Hg3CdS2Se2 (space group Cmm2)
functional: Stillinger-Weber (force field)
VRH shear modulus G: 24.56 GPa
Young's modulus E in the Hill approximation: 64.68 GPa
polycrystalline Poisson's ratio ν (Hill average): 0.317
polycrystalline longitudinal sound velocity: 3.532 km/s
transverse sound velocity vt of the polycrystalline aggregate: 1.830 km/s
Debye temperature ΘD from the average sound velocity: 204.6 K

Ba2ScC4 (space group I4/mmm, No. 139)
functional: SevenNet-l3i5 (machine-learned potential)
remark: without LO-TO splitting
highest optical phonon frequency at Γ: 513 cm⁻¹

TaWV2C4 (space group C2/m, No. 12)
functional: DFT-r2SCAN
average distance from the Ta site to its 6 nearest neighbors: 2.185 Å

Cu2BiScSe4 (space group I-42m, No. 121)
functional: DFT-HSE06
calculated density: 5.490 g/cc
average nearest-neighbor distance ⟨dNN⟩: 2.532 Å
a-axis lattice constant: 6.020 Å
unit-cell parameter c: 11.63 Å
average distance from the Sc site to its 4 nearest neighbors: 2.574 Å

AuAg2S2 (space group C2/m, No. 12)
functional: DFT-r2SCAN
ΔEf: -0.08 eV/atom

Hf4VC2N3 (space group I4mm)
functional: DFT-PBEsol
remark: without LO-TO splitting
highest optical phonon frequency at Γ: 771 cm⁻¹

LaGe4C4 (space group P-6m2)
functional: DFT-r2SCAN
ΔEf: 0.67 eV/atom

ordered Hf0.5Zr0.5Se1.75Te0.25 (space group Pm, No. 6), -1.5% uniaxial strain along [100]
functional: rev-vdW-DF2
cell volume per atom: 25.4 Å³ per atom

C8H6N2O2Te4 (space group P-1, No. 2), -1% biaxial strain in the (010) plane
functional: v2-sregTM
DOS within ~0.4 eV of EF: 0.090 states/eV per atom

MoTa2Se4 (space group C2/m, No. 12)
functional: DFT-r2SCAN
calculated density: 9.502 g/cc
average nearest-neighbor distance ⟨dNN⟩: 2.578 Å
a-axis lattice constant: 13.88 Å
lattice parameter b: 3.375 Å
unit-cell parameter c: 6.361 Å
cell angle beta (conventional cell): 114.8 degrees

La2AgAuO4 (space group P-1, No. 2), -1% uniaxial strain along [010]
functional: DFT-PBEsol
cell volume per atom: 17.7 Å³ per atom

RaSrCaFeS6 (space group F-43m, No. 216), spins ferromagnetic
functional: DFT-PBEsol
cell volume per atom: 22.7 Å³ per atom

TiNbRu3Al3 (space group Pmm2, No. 25)
functional: DFT-r2SCAN
calculated density: 7.369 g/cc
average nearest-neighbor distance ⟨dNN⟩: 2.575 Å
a-axis lattice constant: 3.174 Å
lattice parameter b: 4.277 Å
unit-cell parameter c: 8.713 Å
average distance from the Nb site to its 14 nearest neighbors: 2.849 Å

RbCaLuF6 (space group P-6, No. 174)
functional: DFT-r2SCAN
ΔEf: -4.03 eV/atom

IrCo2Cu2Al (space group Imm2)
functional: PET-OMat-S (machine-learned potential)
cell volume per atom: 12.6 Å³ per atom

LaIrSbO6 (space group P-31c, No. 163)
functional: DFT-r2SCAN
DOS within ~0.4 eV of EF: 0.408 states/eV per atom
spin polarization P close to the Fermi level: -69.67 %
maximum local spin moment: 0.655 Bohr magnetons

Li2SrAsP (space group I4mm, No. 107)
functional: DFT-r2SCAN
ΔEf: -0.99 eV/atom

Ta5Ga3 (space group I4/mcm, No. 140), +1.6% biaxial strain in the (110) plane
functional: DFT-r2SCAN
strain perpendicular to the (110) plane: -0.966 %

MoAs2 (space group Cmc21, No. 36), +1% biaxial strain in the (001) plane
functional: r2SCAN-L
DOS within ~0.2 eV of EF: 0.207 states/eV per atom
energy difference ΔE with respect to the unstrained lattice: 2.965 meV/atom
average in-plane normal stress (+ tensile, − compressive): 2.708 GPa

SiO2 (space group P212121, No. 19), +1% biaxial strain in the (010) plane
functional: DFT-PBEsol
hole effective mass (harmonic mean over directions): 1.726 mₑ
energy difference ΔE with respect to the unstrained lattice: -0.022 meV/atom
average in-plane normal stress (+ tensile, − compressive): 0.393 GPa

Ni2InCuSn4 (space group P-3m1, No. 164)
functional: SevenNet-l3i5 (machine-learned potential)
elastic stiffness constant C44: 24.40 GPa
polycrystalline Poisson's ratio ν (Hill average): 0.361
polycrystalline longitudinal sound velocity: 3.577 km/s
transverse sound velocity vt of the polycrystalline aggregate: 1.668 km/s
Debye temperature ΘD from the average sound velocity: 204.9 K

NiAs-type IrSn
functional: DFT-PBEsol
ΔEf: -0.23 eV/atom

ordered Y3Sc0.5Ga0.5N4 (space group P2/m, No. 10)
functional: DFT-HSE06
calculated density: 5.851 g/cc
average nearest-neighbor distance ⟨dNN⟩: 2.346 Å
a-axis lattice constant: 5.881 Å
lattice parameter b: 3.359 Å
unit-cell parameter c: 11.07 Å
cell angle beta (conventional cell): 99.42 degrees

Zr4InGaC2 (space group R-3m)
functional: r2SCAN+SOC
DOS within ~0.2 eV of EF: 0.295 states/eV per atom